Calculated properties

Q: What does DFT (r2SCAN) give for La2YCuS5 in Pnma?
A: The calculated band-gap energy is 0.9 eV.

Q: What does r2SCAN+rVV10 give for C10H7Br3N2O in P-1?
A: The calculated smallest valence-to-conduction band separation at the same k-point is 2.37 eV.

Q: What does DFT (r2SCAN) give for MgIr3B in P-62m?
A: The bare intraband plasma frequency ħω_p is 3.97 eV, the lowest bare plasma energy over all polarisations is 2.11 eV, the energy of the lowest plasmon mode is 16.91 eV, the absorptance averaged over the solar spectrum in the opaque limit is 38 %, the visible light transmittance of a 10 nm film is 17 % and the hyperbolic spectral bandwidth Δ(ħω) is 0.00 eV.

Task: estimate the r2SCAN shifted to the HSE06 gap result for BaP3 in C2/m.
Answer: RI at 589 nm (vibration direction 32° from a) 3.32, b-axis refractive index at 589 nm 3.70 and n at 589 nm along the indicatrix axis 45° from the crystallographic c axis 3.81

Q: What does r2SCAN shifted to the HSE06 gap give for HfLi2TeO6 in R3?
A: The lowest photon energy with direct absorption coefficient α_dir ≥ 1 μm⁻¹ is 5.52 eV, the calculated E_onset − Eg is 0.41 eV, the lowest photon energy with direct absorption coefficient α_dir ≥ 10 μm⁻¹ is 5.79 eV, the direct-transition absorption coefficient α(589 nm) is 0.00 per μm and the limiting efficiency of a 0.5-micrometre-thick solar cell based on the direct absorption spectrum is 0.0 %.

Task: estimate the r2SCAN+rVV10 result for AlNSeBr3 in P2_1/c.
Answer: splitting of the top two valence bands 0.00 eV

Task: estimate the DFT (r2SCAN) result for SrZnOS in Pnma.
Answer: hole effective mass along b 0.89 mₑ, hole effective mass along the c axis 1.2 mₑ and hole effective mass along a 3.2 mₑ

Q: What does r2SCAN+rVV10 give for Pa3Rb5Te8 in R-3m?
A: The Bader partial charge averaged over Rb sites is 0.77 e, the Bader partial charge averaged over Pa sites is 1.89 e and the Bader partial charge averaged over Te sites is -1.19 e.

Q: What does r2SCAN shifted to the HSE06 gap give for Pb3PoO4Br2 in Amm2?
A: The refractive index at 589 nm for light polarized along a is 2.49, the b-axis refractive index at 589 nm is 2.49 and the refractive index nc at 589 nm is 2.35.

Q: What does r2SCAN+rVV10 give for Al2Se2S in I4_1md?
A: The splitting of the top two valence bands is 0.00 eV.

Task: estimate the DFT (r2SCAN) result for fluorite-type LaH2 in Fm-3m.
Answer: occupation n_5d per La atom 2.0, lanthanum 5d band centre (filled states only, Fermi level at zero) -2.73 eV, occupation n_4f per La atom 0.1, lanthanum 4f band centre (filled states only, Fermi level at zero) -2.86 eV, occupation n_1s per H atom 1.1 and hydrogen 1s band centre (filled states only, Fermi level at zero) -4.22 eV

Task: estimate the DFT (r2SCAN) result for TaTiMg2N4 in P2/m.
Answer: bare plasma frequency ωpl 4.17 eV, root-mean-square Fermi velocity 5.15 ×10⁵ m/s, ρ0 × λ 15.3 ×10⁻¹⁶ Ω m², lowest plasma frequency ωp 2.91 eV, largest principal plasma frequency 4.85 eV and ρλ product along the best axis 11.8 ×10⁻¹⁶ Ω m²

Task: estimate the r2SCAN+rVV10 result for ZnLi2At4 in I-42m.
Answer: convex hull distance ΔE_hull 14 meV atom⁻¹, density 5.86 g cm⁻³ and ΔHf (incl. SOC) -0.721 eV per atom

Task: estimate the DFT (r2SCAN) result for BiZr4SbAs2 in P-6m2.
Answer: interband ε2 at 3 eV 17 and interband ε2 at 5 eV 9.2

Task: estimate the DFT (r2SCAN) result for Nb3HfC2As2 in P3m1.
Answer: bare plasma frequency ωpl 3.86 eV, root-mean-square Fermi velocity 5.84 ×10⁵ m/s, ρ0 × λ 20.0 ×10⁻¹⁶ Ω m², lowest plasma frequency ωp 3.82 eV, largest principal plasma frequency 3.94 eV and ρλ product along the best axis 19.0 ×10⁻¹⁶ Ω m²

Task: estimate the DFT (r2SCAN) result for Pd4Te in P-42_1c.
Answer: bare plasma frequency ωpl 2.67 eV, root-mean-square Fermi velocity 3.41 ×10⁵ m/s, ρ0 × λ 24.8 ×10⁻¹⁶ Ω m², lowest plasma frequency ωp 2.40 eV, largest principal plasma frequency 2.80 eV and ρλ product along the best axis 22.0 ×10⁻¹⁶ Ω m²